Ti2NiAu(110) [P4mm], 8.9 Å film / HISS / computed E_gap 0.00 eV
Ba7GaBi2O2 [I4/mmm], (001) surface, 14.4 Å film / AM05 / computed E_gap 0.00 eV
Al6TeSe5, sheet / DFT-r2SCAN / computed E_gap 2.34 eV
PbO(100) [P212121], 7.9 Å film / HISS / computed E_gap 2.95 eV [observed: bulk PbO (phase not stated): band gap = 2.8 eV]
MnGeSe4 [P2/m], sheet, 2 layers / PBEsol+DMFT / computed E_gap 0.00 eV
AuCu2Zn, (100) film, about 8 Å thick / DFT-HSE06 / computed E_gap 0.00 eV
ordered Ta0.75Nb0.25Se2 [P-3m1] / rVV10 / computed E_gap 0.00 eV
RhIn2 [P-62m], (10-10) surface, 12.8 Å film / DFT-PBEsol / computed E_gap 0.00 eV